Simulation summary

Within PBEsol, Ba₃SrZn₃F₁₄ (barium strontium zinc fluoride) (space group P31m) is found to have a mixing enthalpy with respect to P6̄2m Sr₄Zn₃F₁₄ and P6̄2m Ba₄Zn₃F₁₄ of -8.334 meV atom⁻¹.
Within r2SCAN, BaSr₃Zn₃F₁₄ (barium strontium zinc fluoride) (space group P31m) is found to have a mixing enthalpy with respect to P6̄2m Sr₄Zn₃F₁₄ and P6̄2m Ba₄Zn₃F₁₄ of 13.93 meV atom⁻¹.